Simulation summary

A neutral Se-on-Cu antisite (site 2 of 3) in Cu6MnWSe8 in P-4m2 (32-atom cell) was studied in PBE0, where its calculated widest band gap in the vicinity of the Fermi level equals 0.731 eV, its calculated HOMO-LUMO gap equals 0.731 eV, its total spin magnetic moment of the cell equals 7 μ_B and its largest local magnetic moment (spin contribution) equals 4.132 μ_B.